Simulation summary

Q: What does DFT (r2SCAN) give for Ga27As26S [F-43m, #216]?
A: The compression modulus is 68 GPa.

Task: estimate the r²SCAN+rVV10 result for D022 TaNi3 [I4/mmm, #139].
Answer: compression modulus 251 GPa

Task: estimate the DFT (PBEsol) result for YCu26 [Fm-3m, #225].
Answer: compression modulus 153 GPa